When vanadium (V, which isn't a vacancy) on In's site in zinc-blende InAs (F-43m) is calculated with HSE06, the distance from the V atom to its nearest neighbour, As (charge 0) is 2.51 Å and the displacement of the V atom from the lattice site (charge 0) is 0.08 Å.